{"compound": "hexagonal indium nitride", "method": "DFT (PBEsol)", "K0 [GPa]": 135, "experimental value": "bulk modulus = 139 GPa (wurtzite, from measured elastic constants)"}
{"compound": "orthorhombic Al2 N1 P1", "space_group": "Pmc21", "method": "r2SCAN meta-GGA", "K0 [GPa]": 134}
{"compound": "SrAlGeH", "space_group": "P3m1", "method": "PET-OMAD-S (machine-learned potential)", "K0 [GPa]": 50}
{"compound": "FePtNi6", "space_group": "P4/mmm", "method": "MACE-MPA-0 (machine-learned potential)", "K0 [GPa]": 212}
{"compound": "trigonal ordered Al0.5Ga0.5P", "space_group": "P3m1", "method": "DFT (PBE)", "K0 [GPa]": 80}
{"compound": "orthorhombic Ge1 S1 Se1", "space_group": "I212121", "method": "DFT-LDA", "remark": "doubtful: it relaxed to a cell whose proportions differ from the given one's by over 8%", "K0 [GPa]": 26}
{"compound": "rhombohedral Al1 Bi2 Fe1 O6", "space_group": "R3", "method": "MACE-MPA-0+D3(BJ) (machine-learned potential)", "K0 [GPa]": 110}
{"compound": "hexagonal Li1 Pd1", "space_group": "P-6m2", "method": "DFT (PBEsol)", "K0 [GPa]": 93}
{"compound": "CdCl2-type cobalt chloride", "method": "r2SCAN+rVV10", "K0 [GPa]": 28, "experimental value": "bulk modulus = 22.9 GPa"}
{"compound": "t-selenium", "method": "MS2", "K0 [GPa]": 11, "experimental value": "bulk modulus = 9.097 GPa"}
{"compound": "tetragonal ordered ZnS0.5Se0.5", "space_group": "P-4m2", "method": "DFT (PBE)", "K0 [GPa]": 64}
{"compound": "rhombohedral ordered Si0.5Sn0.5", "space_group": "R-3m", "method": "r2SCAN meta-GGA", "K0 [GPa]": 56}
{"compound": "orthorhombic Cl1 Cs1 I2 Pb1", "space_group": "Pmmm", "method": "DFT (PBE)", "K0 [GPa]": 15}
{"compound": "trigonal Lu1 O3 Y1", "space_group": "P3m1", "method": "DFT (PBEsol)", "K0 [GPa]": 156}
{"compound": "Sc2YN3", "space_group": "I4/mmm", "system": "on the lattice of Sc2InN3", "method": "PET-OMat-S (machine-learned potential)", "K0 [GPa]": 213}
{"compound": "rhombohedral ordered CdSe0.5Te0.5", "space_group": "R3m", "method": "DFT (PBEsol)", "K0 [GPa]": 47}